DFT results

Crystal & Space group & System & Theory & Remark & Valence angle ∠(C–H–V) [°] \\
\hline
4H-SiC & P6_3mc & vanadium on the Si site next to H at an interstitial site, 4H polytype, charge +2, C3v symmetry, atom: the defect's H, with 1 C and 1 V as neighbours & r2SCAN & further local modes may be missing & 178 \\